Computed values

DFT-r2SCAN predicts that a neutral Sc-on-Sb antisite defect (Sc_Sb) in K2ScSbTe4 in P2/m, no. 10 (cell size N_atoms = 32) has a mean outward displacement of first-shell atoms from the defect site of -0.090 Å and a largest host-atom relaxation distance of 0.104 Å.
DFT-PBEsol predicts that Rh2NiAl4 in R-3m, no. 166 has a volume per atom of 14 Å³/atom.
DFT-r2SCAN gives Zn substituting for Ni (next to 9 Ni and 3 Sn) in Ni5Sn in R32 (1 in 20) an electronic DOS in a window of about ±0.4 eV centered on the Fermi energy of 1.039 states/eV per atom, a spin polarization around the Fermi energy of -40.04 %, a cell spin magnetic moment of 5.309 μB and a maximum site-projected spin moment of 0.485 μB.
DFT-r2SCAN gives the (010) SrAgVTe3 surface in P21/m, no. 11 (4.2 Å thin film) (remark: doubtful: it includes the strain energy of another functional's geometry) a surface formation energy of 0.3 J/m^2.
DFT-PBEsol gives the (100) CeCuOS surface in P4/nmm, no. 129 (3.8 Å thin film) a maximum site-projected spin moment of 0.738 μB.
r²SCAN+D3(BJ)+SOC gives a neutral Ga vacancy (site 3 of 3) in Sr2IrPt3Ga4 in P-4m2 (30-atom cell, from the pure elements) (remark: doubtful: it includes the strain energy of another functional's geometry) a defect formation enthalpy ΔHf of 2.7 eV.
HISS predicts that the (001) TiMnO4 surface in P2/c, no. 13 (7.3 Å thin film) (remark: not the ground state) has a computed energy gap of 2.7 eV.
DFT-PBEsol gives a Cd dopant on a Cu site (Cd_Cu) in YCu2O4 in C2/c, no. 15 (1 out of 8) (remark: doubtful: it relaxed to a cell whose proportions differ from the given one's by over 8%) a substitution energy E_sub of -0.2 eV.
DFT-r2SCAN predicts that a neutral Ge monovacancy (V_Ge) (next to 4 Nb, 1 Sc and 4 Y) in YScNb2Ge2 in P4mm, no. 99 (24-atom cell, chemical potentials of the pure elements) has a defect formation enthalpy ΔHf of 3.9 eV.
DFT-HSE06 predicts that the (101) CaLaCo4Ge4 surface in P4/mmm, no. 123 (11.1 Å thin film) has an E_vac − EF of 4.3 eV.
DFT-HSE06 gives neutral interstitial As (As_i) in CaCu6As2 in P4/mmm, no. 123 (cell size N_atoms = 36) an electronic DOS in a window of about ±0.4 eV centered on the Fermi energy of 0.236 states/eV per atom.
DFT-r2SCAN predicts that the (110) Ca2ZnGa6 surface in C2/m, no. 12 (15.1 Å thin film) has an E_vac − EF of 3.3 eV.